DFT-HSE06 predicts that SnGeSi2C2 (I-4m2) (1 + 1 superlattice) has a calculated band gap of 0.00 eV.

DFT-HSE06 predicts that orthorhombic ordered GeAs0.5P0.5 (Amm2) (3 + 3 superlattice) has a calculated band gap of 0.00 eV.

TPSSh predicts that orthorhombic Cd4MgHgSe4Te2 (Pmm2) (1 + 1 superlattice) has a calculated band gap of 1.05 eV.

DFT (LDA) gives monoclinic Pb3SnS2Te2 (Cm) a calculated band gap of 0.62 eV.

TASK predicts that YbPdPtPb (P4/mmm) (2 + 2 superlattice) (remark: 4f levels left out) has a calculated band gap of 0.00 eV.

DFT-HSE06 gives monoclinic Li2SiS3 (Cc) a calculated band gap of 4.27 eV.

HSEsol predicts that Ti4Cu3Ni3 (Cmme) (2 + 2 superlattice) has a calculated band gap of 0.00 eV.

MS-B86bl gives CrFePt6 (P4/mmm) (1 + 1 superlattice) a calculated band gap of 0.00 eV.